First-principles data

## the gas-phase dissociative ionization e⁻ + Fe(CO)3(py) → Fe(CO)2(py)⁺ + CO + 2 e⁻, py: pyridine
ωB97M-V//ωB97X-D3(BJ) results
remark: not checked against measurements; far from the other functionals
thermochemical threshold energy at 0 K: 6.73 eV

## a Si dangling bond (backed by three Si) with added Cl near the interface of Si2N2O on Si(001), 1.0 Å into the Si from interface 2
HISS results
remark: one site in one model; the site was built around H, so may be tight; a lower structure may be missing; not checked against measurements
binding energy (positive if bound) relative to a free Cl atom (charge 0 before and after): 2.61 eV
binding energy (positive if bound) relative to a free Cl atom (Fermi level at the VBM of Si): 2.53 eV
binding energy (positive if bound) relative to a free Cl atom (Fermi level at mid-gap of Si): 2.61 eV
binding energy (positive if bound) relative to a free Cl atom (Fermi level at the CBM of Si): 2.46 eV

## (2×1)-reconstructed Si0.5Ge0.5(100) surface with one H bonded to each dimer atom and 4.9 HCl per nm² added afterward, recoil ejection of H from the surface, kick along the outward normal to the H atom, which has 1 H-Ge bond to the surface and lies 1.98 Å below the highest atom, 1.22 nm² cell at 0 K
PBEsol on r2SCAN geometries results
remark: not checked against measurements
frozen-atom removal energy (to take neutral H far away with every atom frozen): 3.25 eV

## h-boron nitride [#194], O_N–O_N center, at the measured lattice, charge 0
DFT-r2SCAN results
remark: such values missed their lab check
initial-state N 1s binding-energy shift from the perfect crystal (one atom 2.1 Å from the defect's centre): 0.01 eV
initial-state N 1s binding-energy shift from the perfect crystal (one atom 2.4 Å from the defect's centre): 0.13 eV
initial-state N 1s binding-energy shift from the perfect crystal (one atom 3.0 Å from the defect's centre): 0.01 eV
initial-state N 1s binding-energy shift from the perfect crystal (one atom 3.1 Å from the defect's centre): 0.26 eV
initial-state N 1s binding-energy shift from the perfect crystal (one atom 3.4 Å from the defect's centre): 0.38 eV
initial-state N 1s binding-energy shift from the perfect crystal (one atom 3.5 Å from the defect's centre): 0.04 eV

## pristine Ir(111), band of the symmetric C-H stretch of CH3 bonded to Ir (one mode per cell) at the reacting site before the step Me* → CH2* + H* (earlier: Me is adsorbed alone), 1.0 nm² cell
rev-vdW-DF2 results
remark: such values missed their lab check in r2SCAN+rVV10
harmonic wavenumber: 2929 cm-1

## theta-alumina, N_O, on the O site with 3 Al neighbours at a mean 1.79 Å, net spin 0 μB at charge +1 and 1 μB at charge 0
DD-r2SCAN + one-dimensional multiphonon theory with HSE06 coupling results
remark: a lower electronic state was found; near or past the s-wave limit, so it only shows fast capture; such values missed their lab check badly, and real capture can be far faster
direct multiphonon capture cross-section at 300 K (hole capture at charge 0): 5.5e-14 cm²

## aluminum nitride (AlN), Li_Al–Y_Al center, charge -1, spin 1/2, about Cs symmetry, nucleus: Li with 4 N at 1.95 to 2.18 Å, part of the defect, 2.18 Å from the atom with the most spin
DFT-HSE06 results
principal ⁷Li hyperfine value (smallest in size): -1.67 MHz
principal ⁷Li hyperfine value (middle in size): -9.00 MHz
principal ⁷Li hyperfine value (largest in size): -9.64 MHz

## cadmium telluride (CdTe) [#216], Na interstitial at the Cd-terminated core of the Frank partial dislocation of interstitial character, Burgers vector 1/3⟨111⟩, line along ⟨110⟩, fault plane (111), lowest core structure found, one defect per 18.5 Å of line
DFT-r2SCAN results
remark: this method missed its lab check in Si; the core shifts or is rebuilt, so it depends on the defects' spacing; includes the potential of a charged line, which depends on the cell
binding energy to the dislocation (positive if they attract, charge +1): 0.52 eV

## platinum dialuminide (PtAl2) [#225], Ag in solid solution, rich limits set by the pure elements or spontaneous vacancies, ignoring other compounds
DFT-r2SCAN results
remark: this method missed its lab check
equilibrium activation energy of diffusion by Al vacancies, from its most stable site (Pt-rich): 1.98 eV
equilibrium activation energy of diffusion by Al vacancies, from its most stable site (Al-rich): 5.28 eV

## non-crystalline In-Zn oxide of metal composition In:Zn = 2:1, O atom (bonded to 2 In and 2 Zn at 1.90 to 2.46 Å), defect-free, quenched sample 8
DFT-r2SCAN results
remark: such values missed their lab check; a learned potential made the glass
quadrupole coupling C_Q of ¹⁷O: 3.21 MHz
field-gradient asymmetry η: 0.50

## pristine Mo(110), band of the antisymmetric W-F stretch of F bonded to Mo and W (the higher in wavenumber of 2 such; one mode per cell) at the reacting site before the step WF4* → WF3* + F* (earlier: WF6 dissociates at its bond to F, then the fragment gives F to the face), 1.1 nm² cell
r2SCAN+rVV10 results
remark: such values missed their lab check in r2SCAN+rVV10
harmonic wavenumber: 528 cm-1

## reaction AlCpI* → AlI* + (Cp)* on Al/Cu-terminated η2-CuAl(001) (axes b < c < a)
RPBE//rev-vdW-DF2 results
remark: this method puts whole depositions too far uphill; an adsorbate has partly split
reaction energy (each species adsorbed separately): 0.00 eV

## Si(100)-(2×1):H (one H per dimer atom), reaction Si-H* + PO(OMe)3 → Si-PO(OMe)2* + MeOH (ligand exchange on a hydrogen-ended surface), 1.18 nm² cell
HSE06-D3(BJ)//r2SCAN+rVV10 results
remark: its k-points omit Γ, so the gap may be too wide
lowest unoccupied level of the slab (after the step, with any gaseous product gone, relative to vacuum): -3.07 eV

## α-quartz GeO2 [P3121], S on O's site, net spin 0 μB at charge +2 and 1 μB at charge +1, in a metastable form at charge +2
HISS results
remark: the same atoms are lower as another defect; a lower electronic state was found; such values missed their lab check
relaxation energy (charge +2, from the geometry of charge +1): 2.97 eV
relaxation energy (charge +1, from the geometry of charge +2): 3.52 eV

## zinc oxide (ZnO), Li_Zn–N_O center, charge -1, spin 1/2, about C3v symmetry, nucleus: Zn with 1 N at 1.93 Å and 3 O at 1.98 to 2.02 Å, 1.93 Å from the atom with the most spin, mean of 3 alike
PBEsol on HSE06 geometries results
quadrupole coupling eQVzz/h of ⁶⁷Zn: -17.2 MHz
net spin on the atom (in its Voronoi cell): 0.022 electrons

## bare Ta(110) surface, Ga atom (in C2H6Ga; bonded to 2 C, and to 4 Ta of the surface) of the adsorbed product of the step GaMe3 → GaMe2* + Me*, coverage 0.81 per nm²
r2SCAN on r2SCAN+rVV10 geometries results
remark: the product may have lower forms
Bader charge of Ga (ground state): 0.33 e
Bader charge of Ga (with the core hole, counting its charge): 0.20 e
adsorbate's gain of Bader electrons with the core hole (which overstates the charge transfer): 1.04

## V_As+N near the interface of Al2O3 and Ga-terminated GaAs(001), 1.7 Å into the GaAs from interface 1, the upper cation-terminated (001) face of GaAs against Al2O3
DFT-HSE06 results
remark: one site in one model; shallow levels aren't counted
stable charge across the gap of GaAs: 0.00 e

## gas-phase proton-transfer ligand exchange between NiCl2 and HN(CH3)2 forming Ni(N(CH3)2)Cl + HCl
ωB97X-D3(BJ) results
activation entropy at 298 K and 1 bar (from separated reactants, triplet path): -140.4 J/(mol K)
zero-point contribution to the activation enthalpy (from separated reactants, triplet path): -10.8 kJ/mol

## β-silicon nitride, Tc_Si, net spin 2 μB at charge -5 and 1 μB at charge -6
HISS results
remark: an unsure charge correction; such values missed their lab check
relaxation energy (charge -5, from the geometry of charge -6): 0.79 eV
Huang Rhys factor (charge -5, from the geometry of charge -6): 13
effective phonon energy (charge -5, along the -5/-6 configuration coordinate): 53 meV
relaxation energy (charge -6, from the geometry of charge -5): 0.80 eV
Huang Rhys factor (charge -6, from the geometry of charge -5): 12
effective phonon energy (charge -6, along the -5/-6 configuration coordinate): 55 meV

## MgSe8Zn7 [#216], Sn_Se, an ordered alloy, on the 16e site with 4 Zn neighbours at a mean 2.47 Å
DFT-HSE06 results
remark: the host's gap may be too narrow
transition level above valence band (+4/+1): 0.48 eV
transition level below conduction band (+4/+1): 2.01 eV
transition level above valence band (+1/0): 1.24 eV
transition level below conduction band (+1/0): 1.25 eV
transition level above valence band (0/-1): 1.69 eV
transition level below conduction band (0/-1): 0.81 eV

## Si vacancy near the interface of a SiO2 layer on 4H-SiC(1-100), 2.8 Å into the 4H-SiC from interface 1, at a site bonded to 4 C
DFT-HSE06 results
remark: one site in one model; the defect moves or rebonds away from this site
net spin moment (charge state +2): 0.00 μB
shortest distance across the vacancy, C-C (charge state +2): 1.51 Å

## amorphous In-Ga-Zn-O (In:Ga:Zn = 10:1:1), nearest metal to an H on metal at interstitial H (charge -1)
DFT-r2SCAN results
remark: such values missed their lab check, which had only other elements; a learned potential made the glass; some sites aren't minima in HSE06; some sites include a lasting rearrangement of the glass; most sites probably have a lower form
size of the quadrupole coupling C_Q of ¹¹⁵In (mean over 24 sites where that is In): 259 MHz
size of the quadrupole coupling C_Q of ¹¹⁵In (lowest of 24 sites where that is In): 146 MHz
size of the quadrupole coupling C_Q of ¹¹⁵In (highest of 24 sites where that is In): 384 MHz
scatter (1σ) of the size of the quadrupole coupling C_Q of ¹¹⁵In (over 24 sites where that is In): 60 MHz
size of the quadrupole coupling C_Q of ¹¹⁵In (mean over the 10 sites where it's bonded to 4 O and 1 H): 284 MHz
size of the quadrupole coupling C_Q of ¹¹⁵In (mean over the 14 sites where it's bonded to 5 O and 1 H): 241 MHz

## indium phosphide (InP) [#216], As substituting for In at the P core of a 30° Shockley partial, Burgers vector 1/6⟨112⟩, line along ⟨110⟩, glide plane (111), core structure: glide set, with its core atoms paired along the line, one defect per 16.7 Å of line
HSE06 on r2SCAN geometries results
remark: the same calculation in r2SCAN missed its lab check in Si
binding energy to the dislocation (positive if they attract, Fermi level 0.55 eV above the valence band): 0.50 eV
binding energy to the dislocation (positive if they attract, Fermi level 1.29 eV above the valence band): 0.93 eV

## a-InGaZnO4 (cooling rate 3 K/ps), O atom (bonded to 1 In, 1 Ga and 2 Zn; to 2 In, 1 Ga and 1 Zn without the defect; 2.57 Å from the defect) at interstitial H (charge -1; as H on metal; nearest metals Ga at 1.8 Å, In at 1.9 Å, Ga at 2.6 Å, In at 2.8 Å and Zn at 3.5 Å)
DFT-r2SCAN results
remark: such values missed their lab check; a learned potential made the glass; usually not the lowest form at this charge; includes a lasting rearrangement of the glass; the sign means little, as η is near 1
quadrupole coupling C_Q of ¹⁷O: -3.07 MHz
field-gradient asymmetry η: 0.99

## monoclinic zirconia, C_i, net spin 1 μB at charge +1 and 0 μB at charge 0
DFT-HSE06 results
remark: one charge is never the lowest (negative U); the host also self-traps holes; such barriers missed their lab check, and real ones can be far lower
Marcus capture barrier (hole capture at charge 0): 0.95 eV

## SiH3SiH* → SiH3* + SiH* on the Si-terminated HfSi(210) surface (b < c < a)
harmonic transition-state theory on optB88-vdW//rev-vdW-DF2 results
remark: the same calculation in rev-vdW-DF2 missed its lab check on barriers; an adsorbate has partly split
log10 of the forward rate constant in s⁻¹ (200 °C): 5.4
log10 of the forward rate constant in s⁻¹ (300 °C): 6.6
log10 of the forward rate constant in s⁻¹ (400 °C): 7.5

## rhodium (100) surface with adsorbed CHC, 1.16 nm² cell
RPBE//rev-vdW-DF2 results
remark: a forced packing, past saturation
mean formation energy per adsorbate (10.3 per nm², against CH4(g) and H2(g)): 3.80 eV
mean formation energy per adsorbate (11.2 per nm², against CH4(g) and H2(g)): 4.06 eV

## the gas-phase protolysis Ta(CH3O)2Br3 + CH3OH → Ta(CH3O)3Br2 + HBr
ωB97X-D3(BJ) results
reaction entropy at 298 K and 1 bar: -12.6 J/(mol K)
zero-point contribution to the reaction enthalpy: -10.5 kJ/mol

## gas-phase proton-transfer reaction ZrF3I + HI → ZrF2I2 + HF
transition-state theory with Eckart tunneling on PW6B95-D3(BJ)//ωB97X-D3(BJ) results
remark: the same calculation in ωB97M-V missed its lab check on rates
log10 of the rate constant in cm³ molecule⁻¹ s⁻¹ (100 °C, high-pressure limit): -18.3
log10 of the rate constant in cm³ molecule⁻¹ s⁻¹ (200 °C, high-pressure limit): -17.2
log10 of the rate constant in cm³ molecule⁻¹ s⁻¹ (300 °C, high-pressure limit): -16.5
log10 of the rate constant in cm³ molecule⁻¹ s⁻¹ (400 °C, high-pressure limit): -15.9

## GaF3(01-12) with an extra GaF3 formula unit, reaction Ga(NMe2)2* + F* + HNMe2(g) → Ga(NMe2)3* + HF(g) at the added Ga atom (originally bonded to 6 F), 2.01 nm² cell
HSE06-D3(BJ)//r2SCAN+rVV10 results
remark: not checked against measurements; a state may be metastable
reaction energy of the ligand's uptake: 0.84 eV

## beryllium telluride (BeTe) [#216], in shear on (111) along [-1-12], other stresses relaxed
DFT-r2SCAN results
strain normal to the plane (at 21% shear strain): 2.3 %
strain normal to the plane (at 24.5% shear strain): 3.3 %
strain normal to the plane (at 28% shear strain): 4.6 %
strain normal to the plane (at 29.8% shear strain): 5.6 %
strain normal to the plane (at 30.6% shear strain): 6.2 %
strain normal to the plane (at 31.5% shear strain): 7.1 %

## wurtzite GaN [P63mc], Al on Ga's site next to Mn on Ga's site, charge -1, spin 5/2, about C1 symmetry
r2SCAN on HSE06 geometries results
net spin on all the Al atoms: 0.01 electrons
net spin on all the Ga atoms: 0.12 electrons
net spin on all the Mn atoms: 4.48 electrons
net spin on all the N atoms: 0.39 electrons